First-principles data

- (0001) surface of GaN with three chlorine atoms for every four outermost gallium atoms, surface N atom (bonded to 4 Ga; 2.8 Å below the surface's top heavy atom; one of 12 alike): r²SCAN+rVV10 (remark: the slab has an unscreened polarization field) shortest bond length N-Ga 1.94 Å, longest bond length N-Ga 1.95 Å